First-principles data

With MACE-MPA-0 (machine-learned potential), we obtain for RuVSi [F-43m] (remark: without LO-TO splitting) a highest-frequency Γ mode without LO–TO splitting of 292 cm^-1.
Calculations on Ca3SbN [Pm-3m] (-2% uniaxial strain along [110]) with PET-OMat-S (machine-learned potential) (remark: without LO-TO splitting) yield a highest-frequency Γ mode without LO–TO splitting of 327 cm^-1.
With optB88-vdW, we obtain for InSc2YN4 [I4/mmm] (remark: without LO-TO splitting) a highest-frequency Γ mode without LO–TO splitting of 536 cm^-1.
With GGA-PBE, we obtain for SnSiGe2 [P-4m2] (ε_[100] = -2%, uniaxial) (remark: without LO-TO splitting) a highest-frequency Γ mode without LO–TO splitting of 355 cm^-1.
With PET-MAD-S 1.6 (machine-learned potential), we obtain for Y2AlAs3 [P-6m2] (remark: without LO-TO splitting) a highest-frequency Γ mode without LO–TO splitting of 301 cm^-1.
With PET-OMat-S (machine-learned potential), we obtain for Cd5SeTe4 [Imm2] (remark: without LO-TO splitting) a highest-frequency Γ mode without LO–TO splitting of 167 cm^-1.
Calculations on Al2CuAg [P3m1] with MACE-MPA-0 (machine-learned potential) (remark: without LO-TO splitting) yield a highest-frequency Γ mode without LO–TO splitting of 285 cm^-1.
Calculations on AlBN2 [R3m] (-2% biaxial strain in the (0001) plane) with GGA-PBEsol (remark: without LO-TO splitting) yield a highest-frequency Γ mode without LO–TO splitting of 1029 cm^-1.